At the r²SCAN level, the (310) surface of Mo7Tc (Im-3m) shows a surface energy γ of 3.3 J/m2. At the r²SCAN level, the (01-12) face of CoGa<sub>4</sub> (No. 166) (treated as non-magnetic) shows a surface energy γ of 1.1 J/m2. At the r²SCAN level, the (01-11) face of TaVC (No. 156) shows a surface energy γ of 2.6 J/m2. At the r²SCAN level, the (113) face of TaW<sub>7</sub> (No. 123) shows a surface energy γ of 3.8 J/m2. According to r²SCAN, the (331) face of FeCo (No. 227) has a surface energy γ of 2.7 J/m2. At the r²SCAN level, the (210) surface of HgIn2S4 (Fd-3m) shows a surface energy γ of 0.5 J/m2. At the r²SCAN+rVV10 level, the (01-18) face of As<sub>2</sub>TeSe<sub>2</sub> (No. 160) shows a surface energy γ of 0.3 J/m2. At the r²SCAN level, the (001) surface of NbNiSi (Pnma) (no spin) shows a surface energy γ of 2.9 J/m2.